Simulation summary

Task: estimate the DFT-PBEsol result for Li$_2$HgSnSeTe$_3$ (Cm, #8) ([010] axis strained uniaxially by +1.6%).
Answer: volume 30.3 Å³/atom

Q: What does BEEF-vdW give for MgLa4Al (P4/mmm)?
A: The volume is 32.0 Å³/atom.

Q: What does MACE-MPA-0 (machine-learned potential) give for CdHg2ZnS4 (Amm2)?
A: The shear modulus (Hill average) is 17.94 GPa, the Young's modulus (Hill average) is 48.29 GPa, the highest zone-centre vibration of the computed cell is 281.8 cm⁻¹, the Poisson's ratio (Hill average) is 0.346, the longitudinal speed of sound in a polycrystal is 3.606 km/s and the transverse speed of sound in a polycrystal is 1.748 km/s.

Q: What does DFT-HSE06 give for LiCu$_2$SbS$_4$ (I-42m, #121) (remark: without LO-TO splitting)?
A: The highest zone-center phonon frequency is 368 cm-1.

Q: What does DFT-PBEsol give for R-Nb$_2$O$_5$ ([001] axis strained uniaxially by -1%)?
A: The static dielectric constant is 31.4.
As measured, unstrained Nb2O5 (amorphous) has a static permittivity of 40.

Task: estimate the DFT-PBEsol result for Ca$_2$AuO$_2$Br (R-3m, #166).
Answer: bulk modulus 62 GPa

Q: What does rev-vdW-DF2 give for BaZrS$_3$ (C2/m, #12)?
A: The volume is 25.7 Å³/atom.

Task: estimate the DFT (LDA) result for SiSn (P63mc) (+2% biaxial strain in the (0001) plane).
Answer: volume 27.5 Å³/atom

Task: estimate the DFT-PBEsol result for Sc$_6$CoNi$_3$Zn$_2$ (I4mm, #107) ((001) plane strained biaxially by +1.6%, remaining dimensions unchanged).
Answer: lowest optical phonon at the zone centre (negative if imaginary) 71.21 cm⁻¹

Task: estimate the DFT-PBEsol result for CsVOBr$_2$Cl$_2$ (C2, #5).
Answer: volume 29.3 Å³/atom

Q: What does DFT-HSE06 give for kesterite Cu$_2$ZnSnS$_4$ ((001) plane strained biaxially by +3.6%, remaining dimensions unchanged)?
A: The computed smallest direct gap is 1.262 eV, the energy relative to the unstrained cell is 22.49 meV/atom and the mean in-plane stress, positive in tension is 4.556 GPa.

Task: estimate the DFT-r2SCAN result for Mo$_3$Cr (Immm, #71) (remark: without LO-TO splitting).
Answer: highest zone-center phonon frequency 285 cm-1

Q: What does DFT-r2SCAN give for CaMgGe$_3$ (Pmn2$_1$, #31)?
A: The density of states within about 0.4 eV of the Fermi level is 0.192 states/eV per atom and the highest zone-centre vibration of the computed cell is 312.2 cm⁻¹.

Task: estimate the DFT-PBEsol result for Ga$_2$SbS$_4$ (I4/m, #87) (remark: doubtful: a missing or small moment may come from starting with too little spin, or none).
Answer: density of states within about 0.2 eV of the Fermi level 0.585 states/eV per atom

Task: estimate the DFT-PBEsol result for RbReCl6 (R-3) (+0.5% biaxial strain in the (10-10) plane).
Answer: net magnetic moment 0.25 μB/atom

Q: What does DFT-r2SCAN give for AgRhGeS$_4$ (Imma, #74)?
A: The formation energy is -0.50 eV/atom.

Q: What does GFN1-xTB (tight binding) give for Ti$_5$NbN$_6$ (P-3m1, #164)?
A: The volume is 8.5 Å³/atom.

Q: What does r²SCAN+SOC give for Cd$_3$Zn$_2$STe$_4$ (Cm, #8) (remark: doubtful: it includes the strain energy of another functional's geometry)?
A: The formation energy is -0.60 eV/atom.

Q: What does EV93 give for NaMoTl$_2$F$_6$ (Fm-3m, #225) (biaxial ε$_∥$ = -1%, (111) plane)?
A: The net magnetic moment is 0.30 μB/atom.

Task: estimate the PET-OMAD-S (machine-learned potential) result for Mg6SnO8 (Fm-3m).
Answer: shear modulus (Hill average) 91.03 GPa, Young's modulus (Hill average) 221.3 GPa, elastic constant C11 220.7 GPa, elastic constant C12 84.25 GPa, elastic constant C44 110.4 GPa and Poisson's ratio (Hill average) 0.216

Q: What does DFT-PBEsol give for Zr$_2$GaC (R-3m, #166)?
A: The phonon-limited resistivity at 300 K is 20.4 μΩ cm.

Task: estimate the DFT-PBEsol result for MgAuZn$_2$ (I4/mmm, #139).
Answer: bulk modulus 96 GPa

Task: estimate the DFT-r2SCAN result for H4PbNCl3 (R3) (+3.38% shear strain between [1-100] and [0001]).
Answer: lowest optical phonon at the zone centre (negative if imaginary) 57.14 cm⁻¹, mean electronic relative permittivity 3.277 and long-wavelength refractive index (mean over directions) 1.810

Task: estimate the DFT (LDA) result for Mg$_2$ScCu (P4mm, #99).
Answer: volume 18.4 Å³/atom